Simulation summary

Within r2SCAN, an In atom (bonded to 6 O; 3.75 Å from the defect) at interstitial H (charge +1; as a hydroxyl; nearest metals In at 2.6 Å, In at 2.6 Å, In at 2.7 Å, In at 3.1 Å and In at 3.3 Å) in a-In2O3 (remark: not checked against measurements; a learned potential made the glass; without the cell's charged background, about 0.2 eV higher per unit of positive charge; with the core hole its sign may differ) is found to have an initial-state In 1s core-level shift (CLS) from the mean In binding energy in the defect-free film of 0.05 eV and a defect-induced initial-state shift in the In 1s binding energy of the same atom of 0.04 eV. Within r2SCAN, an In atom (bonded to 4 O; to 5 O without the defect; 2.49 Å from the defect) at an O vacancy (charge 0; the missing O was bonded to 4 In; nearest metals In at 2.0 Å, In at 2.1 Å, In at 2.5 Å, In at 2.5 Å and Ga at 3.5 Å) in low-density amorphous InGaZnO4 (5.53 g/cm³) (remark: not checked against measurements; a learned potential made the glass; with the core hole its sign may differ) is found to have an initial-state In 1s core-level shift (CLS) from the mean In binding energy in the defect-free film of 0.41 eV and a defect-induced initial-state shift in the In 1s binding energy of the same atom of 0.48 eV.